Calculated properties

Compound & System & Theory & Remark & Result \\
\hline
the reaction Ir(EtCp)(cod)* → Ir(cyclo[C(CHCH3)CHCHCHCH])(cod)* + H* on Ir(111) & cod: 1,5-cyclooctadiene & harmonic transition-state theory on RPBE//rev-vdW-DF2 & an adsorbate's ring lies on the surface, and has nearly left its metal & log10 of the site-normalized backward rate constant in s⁻¹ at unit coverages, 300 °C -5.6 \\
reaction MoHCp(CO)* → MoH(Cp)* + CO* on Mo(110) & - & harmonic transition-state theory on r2SCAN+rVV10//rev-vdW-DF2 & the same calculation in rev-vdW-DF2 missed its lab check on barriers; an adsorbate's ring lies on the surface, and has nearly left its metal; only an estimate, as no saddle converged & log10 of the site-normalized backward rate constant in s⁻¹ at unit coverages, 300 °C 9.5 \\
CH2C(O)CHCCH* → CH2CCHCCH* + O* on Al-precovered Al/Ir-terminated IrAl(110) (11.7 Al/nm²) & 1.02 nm² cell & harmonic transition-state theory on RPBE//rev-vdW-DF2 & the surface itself rearranges; an adsorbed state may be short-lived & log10 of the site-normalized backward rate constant in s⁻¹ at unit coverages, 300 °C -2.7 \\
O2_ads → 2 O_ads on Ru(0001) (CO precoverage = 5.9 nm⁻²) & 1.02 nm² cell & harmonic transition-state theory on optB88-vdW//rev-vdW-DF2 & the same calculation in rev-vdW-DF2 missed its lab check on clean surfaces' barriers; no saddle, as the path falls straight to the products & log10 of the site-normalized backward rate constant in s⁻¹ at unit coverages, 300 °C -18.3 \\
fragmentation of surface-bound Ni(CH3N(CH3)CH2C(CH3)O) into adsorbed atomic nickel and adsorbed CH3N(CH3)CH2C(CH3)O on the aluminum-terminated Ni2Al3(10-11) facet & - & harmonic transition-state theory on rev-vdW-DF2 & this method missed its lab check on barriers; the saddle has no imaginary mode on a rigid slab; a lower minimum than the products' lies just after the saddle; an earlier saddle may be higher & log10 of the site-normalized backward rate constant in s⁻¹ at unit coverages, 300 °C 3.3 \\
SiH3Br* dissociation into SiH2Br* + H* on ScSi(010) (Sc/Si termination, c < a < b setting) & - & harmonic transition-state theory on rev-vdW-DF2 & this method missed its lab check on barriers; a bond is so stretched that an adsorbate may be little more than its pieces; it probably has a faster way to split; no saddle was found on the path & log10 of the site-normalized backward rate constant in s⁻¹ at unit coverages, 300 °C 6.9 \\
the reaction H2O* + Cl* → HCl* + OH* on Al/Cu-terminated η2-CuAl(001) (axes b < c < a) & - & harmonic transition-state theory on rev-vdW-DF2 & this method missed its lab check on barriers & log10 of the site-normalized backward rate constant in s⁻¹ at unit coverages, 300 °C 11.9 \\
reaction Ni(dmap)* → Ni* + dmap* on Ni/Si-terminated NiSi(111) precovered with 10.4 O per nm² & 1.16 nm² cell, dmap: 1-dimethylamino-2-propoxide & harmonic transition-state theory on rev-vdW-DF2 & this method missed its lab check on clean surfaces' barriers; the surface itself rearranges; the layer rearranges into a lower form than its reference; an adsorbed atom has sunk below the surface; the layer has a lower arrangement that the search missed; the search may have missed a lower arrangement of the layer; may include a further rebuilding of the surface; only an estimate, as no saddle converged; may be too fast, as any rise to the separated fragments isn't counted & log10 of the site-normalized backward rate constant in s⁻¹ at unit coverages, 300 °C 1.2 \\
splitting of surface-bound SiH3CH3 into adsorbed SiH2CH3 and one hydrogen adatom on the silicon-terminated (10-12) face of TaSi2 precovered with 7.9 bromine atoms per square nanometer & 1.53 nm² cell & harmonic transition-state theory on RPBE//rev-vdW-DF2 & the surface itself rearranges; the layer rearranges into a higher form than its reference, and a lower one may exist; the layer has a lower arrangement that the search missed; may include a further rebuilding of the surface; only an estimate, as no saddle converged & log10 of the site-normalized backward rate constant in s⁻¹ at unit coverages, 300 °C 5.8 \\
formation of iPr-amd* and SiH3* from SiH3N(C(CH3)(NCH(CH3)2))(CH(CH3)2)* on the (111) surface of copper & iPr-amd: N,N'-diisopropylacetamidinate & harmonic transition-state theory on optB88-vdW//rev-vdW-DF2 & the same calculation in rev-vdW-DF2 missed its lab check on barriers & log10 of the site-normalized backward rate constant in s⁻¹ at unit coverages, 300 °C 5.4; common logarithm of the reaction probability per molecule striking the surface from the gas at 300 °C -3.3 \\
reaction Rh(MeCp)* + O* → Rh(cyclo[C(CH2)CHCHCHCH])* + OH* on Rh(100) & - & harmonic transition-state theory on rev-vdW-DF2 & this method missed its lab check on barriers; an adsorbate's ring lies on the surface, and has nearly left its metal; the barrier may be far too high, as the path may not begin at the reactant's lowest pose & log10 of the site-normalized backward rate constant in s⁻¹ at unit coverages, 300 °C -0.1 \\
Si3H8_ad → SiH3SiH2_ad + SiH3_ad on Nb-precovered NbSi2(10-12) (Si-term., 16.9 Nb_ad/nm²) & 1.53 nm² cell & harmonic transition-state theory on r2SCAN+rVV10//rev-vdW-DF2 & the same calculation in rev-vdW-DF2 missed its lab check on clean surfaces' barriers; the surface itself rearranges; the layer rearranges into a lower form than its reference; an adsorbed state may be short-lived; the layer is metastable; only an estimate, as no saddle converged; may be too fast, as any rise to the separated fragments isn't counted; a reactant or product has no intact minimum & log10 of the site-normalized backward rate constant in s⁻¹ at unit coverages, 300 °C -12.1 \\